At the derived from the RPA on the volume (on r²SCAN's orbitals) level, SiPN3 (space group Pmn21) shows a density by the RPA of 3.024 g/cm³. According to derived from the RPA on the volume (on r²SCAN's orbitals), AlSiO3 (space group P-31m) has a density by the RPA of 3.16 g/cm³. At the derived from the RPA on the volume (on r²SCAN's orbitals) level, AuGaO2 (space group P63/mmc) shows a density by the RPA of 10.302 g/cm³. At the derived from the RPA on the volume (on r²SCAN's orbitals) level, Mg3(BO3)(OH)2F (space group Pm) shows a density by the RPA of 2.847 g/cm³. At the derived from the RPA on the volume (on r²SCAN's orbitals) level, YAlSi (space group Cmcm) shows a density by the RPA of 4.097 g/cm³. According to derived from the RPA on the volume (on r²SCAN's orbitals), B20 nickel monosilicide has a density by the RPA of 6.32 g/cm³. Experimentally, NiSi (Pnma) has a density of 5.93 g/cm³. According to derived from the RPA on the volume (on PBEsol's orbitals), NaMgBO3 (space group C2/c) has a density by the RPA of 2.941 g/cm³. At the derived from the RPA on the volume (on r²SCAN's orbitals) level, Sc3Al (space group P63/mmc) shows a density by the RPA of 3.07 g/cm³. At the derived from the RPA on the volume (on r²SCAN's orbitals) level, Co3Al (space group Fm-3m) shows a density by the RPA of 7.32 g/cm³. At the derived from the RPA on the volume (on r²SCAN's orbitals) level, Li2MgGeO4 (lithium magnesium germanate) (space group Pmn21) shows a density by the RPA of 3.386 g/cm³. According to derived from the RPA on the volume (on r²SCAN's orbitals), Mg6TiO8 (space group Fm-3m) has a density by the RPA of 3.557 g/cm³. At the derived from the RPA on the volume (on r²SCAN's orbitals) level, CrB-type yttrium monosilicide shows a density by the RPA of 4.54 g/cm³. Experimentally, it has a density of 4.53 g/cm³ (X-ray). According to derived from the RPA on the volume (on r²SCAN's orbitals), Sr2Al2SiO7 (space group Cmm2) has a density by the RPA of 3.765 g/cm³. At the derived from the RPA on the volume (on r²SCAN's orbitals) level, In2Te (space group P-3m1) shows a density by the RPA of 6.45 g/cm³. As measured, In2Te (phase not stated) has a density of 6.47 g/cm³. According to derived from the RPA on the volume (on r²SCAN's orbitals), CuInSiTe4 (space group I-4) has a density by the RPA of 5.49 g/cm³. According to derived from the RPA on the volume (on r²SCAN's orbitals), BaAg2GeTe4 (space group I222) has a density by the RPA of 6.039 g/cm³.